Computed values

## Ag₂CdO₄ (I4₁/a), Eu dopant on a Cd site
r²SCAN with HSE06 band edges results
remark: further charges may be stable
number of unpaired electrons in the +1 charge state: 6

## BaS₄Tb₂ (Pnma), F dopant on a S site, site 4c at 0.48 0.25 0.28, in the growth that favours it most
r²SCAN+rVV10 with HSE06 band edges results
formation energy (charge +1, Fermi level at VBM): -1.56 eV
formation energy (charge 0, Fermi level at VBM): 0.98 eV

## Rh₃Y₄Zn (Pmmm), (010) slab, Y₂RhZn termination above Y₂Rh₂
r²SCAN results
work function φ: 3.31 eV

## SrTiO3 (I4/mcm), Na migration by the interstitial mechanism, tetragonal, charge +1
HSE results
E_mig for 3D diffusion: 0.92 eV

## Mn₂O₈Sr₃ (R3̄m), (011̄5) slab, O termination above 2 O
r²SCAN+U results
displacement of surface oxygen atoms away from the middle of the slab: 0.07 angstrom

## PtSeSn (Pca2₁), (021) slab, a half-occupied layer of Se termination above Pt, from the bulk band edges
HSE results
conduction band minimum below the vacuum level: 4.89 eV

## K₃Na₂P₃Sn (Cmce), small electron polaron
r²SCAN+rVV10 results
remark: no self-trapped carrier was found
trapping energy E_trap: 0.00 eV

## Bi2TeS2 (R3m), Te on Bi's site, site 3a at 0 0 0, in the growth that favours it most
r²SCAN+rVV10 with HSE06 band edges results
formation energy with the Fermi level at midgap: 0.28 eV